Simulation summary

We ran LAK on r2SCAN geometries on a Ga atom (bonded to 4 O at 1.81 to 1.89 Å) in a-GaZnO (Ga:Zn = 5:1) (no defects, quench #2) (remark: such values missed their lab check; a learned potential made the glass) and found that its quadrupole coupling C_Q of ⁷¹Ga is 30.4 MHz.